formula  case  method  remark  shortest bond length between an N atom of the adsorbate and an Ru atom of the surface [Å]
SiH(NMe2)3 adsorbed on bare Ru(0001)  coverage 0.99 per nm², intact  vdW-DF2  at best metastable, as a reacted form is lower in r2SCAN+rVV10  2.53